formula  space group  system  method  calculated bandgap energy [eV]  measured
Ba2 O6 Sn1 Ti1  Amm2, no. 38  +1.5% uniaxial deformation along [001]  HSE06+D3(BJ)  3.88  -
Ge1 Si5  P3m1, no. 156  biaxially strained by +0.75% in the (0001) plane  HSE06@PBE  1.06  -
La2ScAlO6  I4/m  -1% uniaxial strain along [100]  GGA-PBEsol  3.41  -
pyrite-type RuO2  -  -  HSE06  0.00  RuO2 (rutile, P42/mnm): band gap = 0 eV (metallic, no gap)
Cd3S2Se  P-3m1  -  GGA-PBEsol  0.00  -
w-BN  P63mc  -  HSEsol  6.43  BN (hexagonal (α-BN), P63/mmc): band gap = 6.0 eV (approximate)
Ag2 Au1 In3  Amm2, no. 38  +1% uniaxial deformation along [100]  LDA  0.00  -
Cd6SSe2Te3  P3m1  on the lattice of Hg6SSe2Te3  B3LYP  1.16  -